Simulation summary

| crystal | space group | functional | remark | alloy formation enthalpy from the P21/m parent compounds Na5InS4 and Na5InSe4 [meV/atom] |
|---|---|---|---|---|
| monoclinic Na5InSe2S2 | P21 | PBE | doubtful: it includes the strain energy of another functional's geometry | 1.279 |